First-principles data

formula  space group  functional  elastic constant C33 [GPa]  elastic constant C44 [GPa]  Poisson's ratio (Hill average)  longitudinal speed of sound in a polycrystal [km/s]  transverse speed of sound in a polycrystal [km/s]  elastic Debye temperature [K]
yttrium scandium aluminum nitride YSc₂AlN₄  R3m  PBE  414.5  120.5  0.239  8.666  5.075  741.5